Relaxed structures from a DFT study of Fe on Ga's site in Ga3AlP4 (P-43m)

They can include metastable forms and reference structures, such as a clean host or a free molecule. Learned potentials proposed many of the starting structures, and made any amorphous part.

A periodic cell (Al6FeGa17P24, charge +1, net moment 2 μB), relaxed in DD-RSH-CAM:
48
Lattice="-5.4595 -5.4595 5.4595 -5.4595 5.4595 5.4595 -5.4595 0 -10.9189" pbc="T T T"
P -6.812 -1.342 -9.551
P -9.554 -1.367 -6.819
P -6.892 1.375 -6.77
Ga -8.149 -2.733 -5.492
Al -10.891 -0.009 -5.453
Al -5.434 0.023 -5.471
Al -10.919 -5.432 -5.448
Ga -8.227 2.746 -5.428
P -9.489 -4.084 -4.136
P -6.804 -1.356 -4.123
P -9.573 1.361 -4.079
P -4.083 1.355 -4.087
Ga -8.164 0.003 -2.767
Fe -10.912 -2.775 -2.739
Ga -2.721 -0.021 -2.727
Ga -10.917 2.746 -2.728
Ga -5.45 2.718 -2.734
P -4.098 -1.368 -1.357
P -12.259 1.36 -1.383
P -6.822 1.359 -1.364
P -9.552 4.116 -1.374
P -9.501 -1.326 -1.318
Ga -8.165 -2.771 0.009
Al -10.943 -0.001 0.003
Al -5.465 -0.01 -0.006
Ga -8.193 2.735 -0.012
P -9.552 1.356 1.35
P -12.273 -1.372 1.367
P -6.824 -1.359 1.362
P -4.122 1.351 1.362
P -6.812 4.086 1.36
Ga -5.464 -2.732 2.731
Ga -13.63 0.008 2.722
Ga -8.192 -0.003 2.729
Ga -2.736 0.007 2.722
Ga -10.91 2.735 2.723
Ga -5.464 2.725 2.739
P -6.822 -4.098 4.093
P -9.557 -1.364 4.099
P -6.824 1.345 4.115
P -12.256 1.357 4.094
P -4.118 4.102 4.114
Ga -8.209 -2.769 5.451
Al -10.914 -0.005 5.465
Ga -8.18 2.736 5.47
P -6.89 -1.33 6.799
P -9.56 1.369 6.821
Ga -8.219 0.014 8.217

A periodic cell (Al6FeGa17P24, charge +1, net moment 4 μB), relaxed in DD-RSH-CAM:
48
Lattice="-5.4595 -5.4595 5.4595 -5.4595 5.4595 5.4595 -5.4595 0 -10.9189" pbc="T T T"
P -6.822 1.353 -6.814
P -9.554 4.098 -6.818
Ga -8.189 -2.733 -5.466
Al -10.906 0.011 -5.466
Al -5.451 -0.01 -5.457
Ga -8.184 2.729 -5.455
P -9.558 -4.097 -4.096
P -6.823 -1.36 -4.107
P -9.551 1.368 -4.1
P -4.097 1.358 -4.094
Fe -10.924 -2.736 -2.725
Ga -5.462 -2.728 -2.734
Ga -8.173 0.008 -2.744
Ga -2.728 -0.013 -2.729
Ga -10.913 2.729 -2.733
P -4.108 -1.359 -1.363
P -9.555 -1.328 -1.355
P -12.277 1.372 -1.363
P -6.814 1.368 -1.358
P -9.551 4.096 -1.357
Ga -8.191 -2.755 -0.006
Al -10.931 0.013 0.011
Al -5.457 -0.001 0.001
Ga -8.184 2.724 0.004
P -12.268 -1.364 1.366
P -6.824 -1.357 1.356
P -9.555 1.367 1.367
P -4.1 1.362 1.368
P -6.811 4.102 1.363
Ga -10.905 -2.733 2.736
Ga -5.459 -2.734 2.728
Ga -13.646 -0.017 2.728
Ga -8.185 0 2.729
Ga -2.728 -0.016 2.727
Ga -5.458 2.729 2.731
P -6.814 -4.102 4.093
P -9.547 -1.353 4.106
P -4.103 -1.359 4.1
P -12.276 1.36 4.089
P -6.819 1.366 4.097
Ga -8.181 -2.753 5.462
Al -10.921 -0.003 5.458
Ga -8.191 2.726 5.454
Al -5.461 5.449 5.458
P -6.822 -1.328 6.819
P -9.562 1.367 6.814
P -6.819 4.096 6.816
Ga -8.201 0.011 8.202
